| compound | system | functional | remark | result |
|---|---|---|---|---|
| clean TiN(100) | H2 adsorbed on a full inhibitor layer of trichloro(propyl)silane (bound by Si(nPr)Cl3 → SiC3H7Cl2* + Cl*; 1.7 per nm²), cell footprint 1.78 nm², gas pressure set to 10 Pa | transition-state theory on optB88-vdW//r2SCAN+rVV10 | r2SCAN+rVV10 missed its lab check on layers' densities and losses | log₁₀ of the equilibrium fractional surface coverage of the undissociated molecule at 250 °C, reactions excluded -7.7 |
| non-crystalline HfO₂ with 6.7 surface OH groups per square nanometer | (cyclopentadienyl)indium adsorbed on a full inhibitor layer of (dimethylamino)trimethylsilane (bound by SiMe3(NMe2) + H* → SiC3H9* + C2H7N; 2.5 per nm²), less one molecule per cell,, cell footprint 1.19 nm², gas pressure set to 10 Pa | transition-state theory on ωB97M-V//r2SCAN+rVV10 | not checked against measurements; one patch of a glass that a learned potential made; with estimated vibrations | log₁₀ of the equilibrium fractional surface coverage of the undissociated molecule at 250 °C, reactions excluded -4.8 |
| bare W(110) | Si2Cl6 adsorbed on a full inhibitor layer of aniline (bound by aniline → C6H6N* + ½ H2; 2.7 per nm²), less one molecule per cell,, 1.48 nm² cell, gas at 10 Pa | transition-state theory on r2SCAN+rVV10 | not checked against measurements; with estimated vibrations | log₁₀ of the equilibrium fractional surface coverage of the undissociated molecule at 400 °C, reactions excluded -7.8 |
| Ru (0001), bare | bis(cyclopentadienyl)dimethylhafnium adsorbed on a full inhibitor layer of 3-hexyne (bound by hexyne → C6H9* + ½ H2; 3.2 per nm²), cell footprint 1.57 nm², gas pressure set to 10 Pa | transition-state theory on optB88-vdW//r2SCAN+rVV10 | not checked against measurements; with estimated vibrations | log₁₀ of the equilibrium fractional surface coverage of the undissociated molecule at 250 °C, reactions excluded -6.9 |
| Cu (111), bare | TiI4 adsorbed, cell footprint 0.88 nm², gas pressure set to 10 Pa | transition-state theory on r2SCAN+rVV10 | - | log₁₀ of the equilibrium fractional surface coverage of the undissociated molecule at 250 °C, reactions excluded 0.0 |
| non-crystalline SiO₂ with 4.1 surface OH groups per square nanometer | bis(ethylcyclopentadienyl)ruthenium adsorbed on a full inhibitor layer of (tert-butyl)(dimethylamino)dimethylsilane (bound by SiMe2(tBu)(NMe2) + H* → SiC6H15* + C2H7N; 2.1 per nm²), less one molecule per cell,, cell footprint 1.45 nm², gas pressure set to 10 Pa | transition-state theory on HSE06-D3(BJ)//r2SCAN+rVV10 | not checked against measurements; one patch of a glass that a learned potential made; the slab has a lower form; with estimated vibrations | log₁₀ of the equilibrium fractional surface coverage of the undissociated molecule at 250 °C, reactions excluded -5.7 |
| Cl-passivated Si(100)-2×1 with each dimer atom bonded to one Cl | Si3H8 adsorbed, cell footprint 1.18 nm², gas pressure set to 10 Pa | transition-state theory on r2SCAN+rVV10 | not checked against measurements | log₁₀ of the equilibrium fractional surface coverage of the undissociated molecule at 250 °C, reactions excluded -9.8 |
| amorphous MoO₃ with a surface OH density of 4.1 per nm², a proxy for native molybdenum oxide, with the product of O-H* + MoO₂Br₂ → O-MoO₂Br* + HBr in place | H2 adsorbed, cell footprint 1.46 nm², gas pressure set to 10 Pa | transition-state theory on HSE06-D3(BJ)//r2SCAN+rVV10 | not checked against measurements; one patch of a glass that a learned potential made; the precursor's own reaction is doubtful | log₁₀ of the equilibrium fractional surface coverage of the undissociated molecule at 250 °C, reactions excluded -6.9 |
| Mo (110), bare | Mo(CO)6 adsorbed on a full inhibitor layer of N,N-dimethylaniline (bound by PhNMe2 → C8H10N* + ½ H2; 2.0 per nm²), less one molecule per cell,, cell footprint 1.54 nm², gas pressure set to 10 Pa | transition-state theory on rev-vdW-DF2//r2SCAN+rVV10 | not checked against measurements; the adsorbed molecule has taken so much charge that it has all but reacted; with estimated vibrations | log₁₀ of the equilibrium fractional surface coverage of the undissociated molecule at 250 °C, reactions excluded 0.0 |